Simulation summary

Compound	System	Functional	Remark	Result
amorphous mixed oxide of indium, gallium and zinc in the atomic proportions 4:2:3	Zn atom (bonded to 5 O; 2.22 Å from the defect) at interstitial H (charge -1; as a hydroxyl; nearest metals Ga at 2.2 Å, Zn at 2.2 Å, Ga at 2.5 Å, Zn at 2.6 Å and In at 3.1 Å)	r²SCAN	such values missed their lab check; a learned potential made the glass; metals trap two of the electrons, and in HSE06 such forms are almost never as stable as charge +1; includes a lasting rearrangement of the glass	C_Q (e²qQ/h) of ⁶⁷Zn 26.4 MHz; quadrupolar asymmetry parameter η<sub>Q</sub> 0.85
amorphous InGaZnO4 of low density (4.75 g/cm³)	Zn atom (bonded to 4 O at 1.91 to 2.07 Å), defect-free, quenched sample 1	HSE06 on r2SCAN geometries	such values missed their lab check; a learned potential made the glass	C_Q (e²qQ/h) of ⁶⁷Zn -12.3 MHz
amorphous mixed oxide of indium, gallium and zinc in the atomic proportions 5:1:6	Zn atom (bonded to 4 O; 2.37 Å from the defect) at an O vacancy holding one H (charge +1; as H on metal; the missing O was bonded to 1 In and 3 Zn; nearest metals Zn at 1.8 Å, In at 2.1 Å, Zn at 2.4 Å, Zn at 2.4 Å and In at 3.6 Å)	r²SCAN	such values missed their lab check; a learned potential made the glass	C_Q (e²qQ/h) of ⁶⁷Zn 26.6 MHz; quadrupolar asymmetry parameter η<sub>Q</sub> 0.21
amorphous In-Zn-O with In:Zn = 1:2	Zn atom (bonded to 4 O; 3.60 Å from the defect) (the higher in coupling of 2 such) at an O vacancy holding one H (charge -1; as H on metal; the missing O was bonded to 1 In and 3 Zn; nearest metals In at 1.9 Å, Zn at 1.9 Å, Zn at 2.3 Å, Zn at 2.4 Å and Zn at 3.6 Å)	HSE06 on r2SCAN geometries	such values missed their lab check; a learned potential made the glass; it may ionize in a larger cell; metals trap two of the electrons, and in HSE06 such forms are almost never as stable as charge +1	C_Q (e²qQ/h) of ⁶⁷Zn 29.9 MHz
amorphous mixed oxide of indium, gallium and zinc in the atomic proportions 2:1:1	Zn atom (neighbours O at 1.89, 2.11, 2.15 and 2.15 Å; H at 1.85 Å; nearest metal Ga at 2.89 Å; 1.85 Å from the defect) at an O vacancy holding two H (charge +2; as one H on metal and a hydroxyl; the missing O was bonded to 2 In and 2 Zn; nearest metals Zn at 1.9 Å, In at 2.2 Å, In at 2.2 Å, Zn at 2.6 Å and Zn at 3.5 Å)	r²SCAN	such values missed their lab check; a learned potential made the glass; the sign means little, as η is near 1	C_Q (e²qQ/h) of ⁶⁷Zn 24.7 MHz; quadrupolar asymmetry parameter η<sub>Q</sub> 0.95
amorphous mixed oxide of indium, gallium and zinc in the atomic proportions 10:1:1	Zn atom (bonded to 4 O; to 5 O without the defect; 2.13 Å from the defect) at an O vacancy (charge 0; the missing O was bonded to 2 In and 1 Zn; nearest metals In at 1.7 Å, In at 1.9 Å, Zn at 2.1 Å, In at 3.4 Å and In at 3.5 Å)	LAK on r2SCAN geometries	such values missed their lab check; a learned potential made the glass; it may ionize in a larger cell	C_Q (e²qQ/h) of ⁶⁷Zn 19.4 MHz
amorphous mixed oxide of indium, gallium and zinc in the atomic proportions 1:1:4	Zn atom (bonded to 4 O at 1.87 to 2.04 Å), pristine, quenched model 3	HSE06 on r2SCAN geometries	such values missed their lab check; a learned potential made the glass; the sign means little, as η is near 1	C_Q (e²qQ/h) of ⁶⁷Zn -20.7 MHz
amorphous In-Zn oxide (In:Zn = 1:3)	Zn atom (bonded to 4 O at 1.92 to 2.01 Å), defect-free, quenched sample 1	r²SCAN	such values missed their lab check; a learned potential made the glass; the sign means little, as η is near 1	C_Q (e²qQ/h) of ⁶⁷Zn -10.8 MHz; quadrupolar asymmetry parameter η<sub>Q</sub> 0.98